First-principles data

When a neutral Li vacancy defect (8-fold site) in BLi3N2 [I41/amd] (24-atom cell) is calculated with PBE0 (remark: doubtful), the total magnetic moment per cell is 0.500 μB and the highest spin moment of any atom is 0.114 μB. We ran LDA (VWN) on Au substituting for Ru in Ru2NiAl3 [Cmmm] (under +0.75% of biaxial strain in the (001) plane, 12.5% Au) and found that its D(E) averaged from about 0.4 eV below to about 0.4 eV above EF is 0.257 states/eV per atom. When the (1 0 0) surface plane of Co3Pd4 [C2/m] (15.7 Å film) is calculated with PBEsol, the magnetic moment per atom is 1.01 μ_B/atom. We ran PET-OMAD-S (machine-learned potential) on Ag2MgNa5O4 [C2] (close pair) and found that its pair interaction energy (negative = attractive) is 0.617 eV. We ran r2SCAN on the (10-10) surface plane of Cd3Se2Te [P63mc] (11.4 Å film) and found that its surface energy per unit area is 0.26 J m-2. When a 2D sheet of Al3GaIn2Te6 is calculated with PBE (remark: doubtful), the E_vac − E_VBM is 5.05 eV. When the (11-20) surface plane of NaO2Y [R-3m] (3.4 Å film) is calculated with PBE, the CBM depth below vacuum is 1.72 eV. When B at the C position (site 1 of 3) in C3Ge2Si3Sn2 [P3m1] (1 in 9) is calculated with PBEsol, the length of lattice vector a is 3.583 Å, the unit-cell edge length c is 15.01 Å, the average distance from the dopant site to its nearest neighbor is 1.940 Å and the relative change in mean atomic volume is 0.540 %. We ran PBE on a 2D sheet of MoSeTe [P-3m1] (3 layers) (remark: doubtful) and found that its E_vac − E_VBM is 4.20 eV. We ran MACE-MPA-0+D3(BJ) (machine-learned potential) on Al3As2O12P [C2] and found that its atomic volume is 13.6 Å³ per atom. When the (11-20) surface plane of Cd3S3Se2Zn2 [R3m] (8.1 Å film) is calculated with PBE, the calculated lowest direct bandgap is 1.798 eV. When the (100) surface of TiGeSb [P4/nmm] (3.7 Å film) is calculated with PBEsol, the surface energy per unit area is 1.30 J m-2. We ran r2SCAN on a neutral Si vacancy defect (next to 1 Mo, 5 Si and 4 W) in MoSi6W2 [Fmmm] (27-atom cell, from the pure elements) and found that its energy of formation is 2.85 eV. When the (1 0 1) surface plane of PtS [P42/mmc] (12.1 Å film) is calculated with r2SCAN, the E_vac − E_VBM is 5.59 eV. We ran PBEsol on Cd substituting for Mg (next to 2 Cu and 10 Mg) in Mg6CuSb [Amm2] (8.33% Cd) and found that its D(E) averaged from about 0.4 eV below to about 0.4 eV above EF is 0.344 states/eV per atom. We ran PBEsol on the (0 0 1) surface plane of B32 NaTl (9.3 Å film) (remark: doubtful) and found that its D(E) averaged from about 0.2 eV below to about 0.2 eV above EF is 0.585 states/eV per atom.